First-principles data

1. (10-10)-oriented MnNiSe<sub>2</sub> surface (P-3m1), 6.3-Å-thick slab: r²SCAN total magnetic moment per atom 1.47 μ_B/atom
2. Ti2ZnGe3, (110) film, about 8 Å thick (on the ordered crystal's own axes), with Mn for the outermost Ti: r²SCAN total magnetic moment per atom 0.40 μ_B/atom